DFT results

At the r2SCAN+rVV10 level, the (10-10) facet of Zn(NO2)F3 (P63/m, No. 176) shows a specific surface energy of 0.3 J/m².
According to r²SCAN, Ca2Mo3O8 (P63mc, No. 186) (temperature: 300, grain: 20) has a phonon thermal conductivity along the c axis at room temperature from r2SCAN Boltzmann transport calculations of 7.58 W/mK.